Simulation summary

formula; case; theory; remark; result
clean amorphous Al2O3; "reaction HfCl4 → HfCl3* + Cl* at a full inhibitor layer of aniline (bound by aniline → C6H6N* + H*; 2.7 per nm²), 1.11 nm² cell, gas at 10 Pa"; transition-state theory on ωB97M-V//r²SCAN+rVV10; "not checked against measurements; one patch of a glass that a learned potential made; other bonds change too; the product can fall back, so it assumes a further step that takes 1 s; with estimated vibrations"; "common logarithm of the net per-site reaction rate in s⁻¹ at 150 °C, competition from other reactions ignored -7.6; common logarithm of the net per-site reaction rate in s⁻¹ at 250 °C, competition from other reactions ignored -6.6; common logarithm of the net per-site reaction rate in s⁻¹ at 350 °C, competition from other reactions ignored -7.7"
amorphous SiO2 surface with an OH density of 4.1 nm⁻²; "reaction O-[C3H9Si]* + Mo(MeCp)(CO)2(NO) → O-Mo(CO)2(NO)* + [C3H9Si]MeCp (Mo(MeCp)(CO)2(NO) = dicarbonyl(methylcyclopentadienyl)(nitrosyl)molybdenum) at a full inhibitor layer of (dimethylamino)trimethylsilane (bound by SiMe3(NMe2) + H* → SiC3H9* + C2H7N; 2.8 per nm²), less one molecule per cell,, 1.45 nm² cell, gas at 10 Pa"; transition-state theory on HSE06-D3(BJ)//r²SCAN+rVV10; "not checked against measurements; a higher saddle may lie on the way; an unconfirmed saddle; one patch of a glass that a learned potential made; the slab has a lower form; with estimated vibrations"; "common logarithm of the net per-site reaction rate in s⁻¹ at 150 °C, competition from other reactions ignored -38.7; common logarithm of the net per-site reaction rate in s⁻¹ at 250 °C, competition from other reactions ignored -31.6; common logarithm of the net per-site reaction rate in s⁻¹ at 350 °C, competition from other reactions ignored -26.7"
bare W(110); "reaction Zr(NMe2)4 → C8H23N4Zr* + H* (by C-H scission; Zr(NMe2)4 = tetrakis(dimethylamido)zirconium) at a full inhibitor layer of butanethiol (bound by BuSH → C4H9S* + ½ H2; 6.1 per nm²), less one molecule per cell,, 1.48 nm² cell, gas at 10 Pa"; transition-state theory on optB88-vdW//r²SCAN+rVV10; "not checked against measurements; from a constrained structure, not a true saddle; the final products' energy is unknown; the reference layer relaxed to a lower form; with estimated vibrations"; "common logarithm of the net per-site reaction rate in s⁻¹ at 150 °C, competition from other reactions ignored -46.9; common logarithm of the net per-site reaction rate in s⁻¹ at 250 °C, competition from other reactions ignored -39.3; common logarithm of the net per-site reaction rate in s⁻¹ at 350 °C, competition from other reactions ignored -34.1"
bare Ru(0001); "reaction Ru(acac)3 → Ru(acac)2* + acac* (Ru(acac)3 = tris(acetylacetonato)ruthenium) at a full inhibitor layer of butanethiol (bound by BuSH → C4H9S* + ½ H2; 5.7 per nm²), less one molecule per cell,, 1.57 nm² cell, gas at 10 Pa"; transition-state theory on r²SCAN+rVV10; "not checked against measurements; a structure isn't fully relaxed; a surface atom is drawn up, over an unknown barrier; from a constrained structure, not a true saddle; the final products' energy is unknown; with estimated vibrations"; "common logarithm of the net per-site reaction rate in s⁻¹ at 150 °C, competition from other reactions ignored -71.3; common logarithm of the net per-site reaction rate in s⁻¹ at 250 °C, competition from other reactions ignored -59.1; common logarithm of the net per-site reaction rate in s⁻¹ at 350 °C, competition from other reactions ignored -50.8"
hydroxylated monoclinic HfO2(-111), with 2.3 terminal OH and 2.3 bridging OH per nm²; "reaction [C6H6N]* + HfCl4 → Cl* + [C6H6N]HfCl3 at a full inhibitor layer of aniline (bound by aniline + OH* → C6H6N* + H2O; 4.6 per nm²), less one molecule per cell,, 1.31 nm² cell, gas at 10 Pa"; transition-state theory on r²SCAN+rVV10; "not checked against measurements; from a constrained structure, not a true saddle; the top may be a constrained point on the way into the layer; with estimated vibrations"; "common logarithm of the net per-site reaction rate in s⁻¹ at 150 °C, competition from other reactions ignored 0.1; common logarithm of the net per-site reaction rate in s⁻¹ at 250 °C, competition from other reactions ignored -0.1; common logarithm of the net per-site reaction rate in s⁻¹ at 350 °C, competition from other reactions ignored -0.3"
a-WO3 surface (4.1 OH nm⁻²) representing the native oxide of tungsten; "reaction Mo(PhEt)2 → C16H19Mo* + H* (by C-H scission; Mo(PhEt)2 = bis(ethylbenzene)molybdenum), 1.46 nm² cell, gas at 10 Pa"; transition-state theory on r²SCAN+rVV10; "this method missed its lab check on sticking probabilities; a by-product's leaving isn't counted; a lower path may exist; a structure isn't fully relaxed; an electron probably moves on adsorption; an upper limit; one patch of a glass that a learned potential made; the adsorbed molecule is an ion; with estimated vibrations"; "common logarithm of the net per-site reaction rate in s⁻¹ at 150 °C, competition from other reactions ignored -33.2; common logarithm of the net per-site reaction rate in s⁻¹ at 250 °C, competition from other reactions ignored -24.8; common logarithm of the net per-site reaction rate in s⁻¹ at 350 °C, competition from other reactions ignored -20.3; common logarithm of the net per-site reaction rate in s⁻¹ at 450 °C, competition from other reactions ignored -17.9"
non-crystalline RuO2 skin on Ru(0001) carrying 3.8 OH groups per nm² (native oxide of ruthenium, modelled); "reaction [C4H9S]* + HfCl4 → Cl* + [C4H9S]HfCl3 at a full inhibitor layer of butanethiol (bound by BuSH + OH* → C4H9S* + H2O; 3.8 per nm²), less one molecule per cell,, 1.57 nm² cell, gas at 10 Pa"; transition-state theory on rev-vdW-DF2//r²SCAN+rVV10; "not checked against measurements; from a constrained structure, not a true saddle; its electronic state is in doubt; one patch of a glass that a learned potential made; the reference layer relaxed to a lower form; the separated products may be too high; with estimated vibrations"; "common logarithm of the net per-site reaction rate in s⁻¹ at 150 °C, competition from other reactions ignored -12.1; common logarithm of the net per-site reaction rate in s⁻¹ at 250 °C, competition from other reactions ignored -7.5; common logarithm of the net per-site reaction rate in s⁻¹ at 350 °C, competition from other reactions ignored -5.3"
Si(100)-(2×1), with one NH2 and one H on each dimer, and every NH2 on the same side of the row; "reaction Si-H* + Ru(tmm)(CO)3 → Si-Ru(CO)3(tmm·H)* (Ru(tmm)(CO)3 = tricarbonyl(trimethylenemethane)ruthenium) at a full inhibitor layer of butanethiol (bound by BuSH + NH2* → C4H9S* + NH3; 3.4 per nm²), 1.18 nm² cell, gas at 10 Pa"; transition-state theory on optB88-vdW//r²SCAN+rVV10; "not checked against measurements; an unconfirmed saddle; the product can fall back, so it assumes a further step that takes 1 s; with estimated vibrations"; "common logarithm of the net per-site reaction rate in s⁻¹ at 150 °C, competition from other reactions ignored -16.6; common logarithm of the net per-site reaction rate in s⁻¹ at 250 °C, competition from other reactions ignored -16.1; common logarithm of the net per-site reaction rate in s⁻¹ at 350 °C, competition from other reactions ignored -15.9"